First-principles data

We ran PET-OMat-S (machine-learned potential) on hexagonal InGa2N3 (P63mc, #186) (uniaxial [11-20] strain of +1%) and found that its energy difference ΔE with respect to the unstrained lattice is 0.923 meV/atom and its uniaxial stress σ (positive in tension) is 2.201 GPa.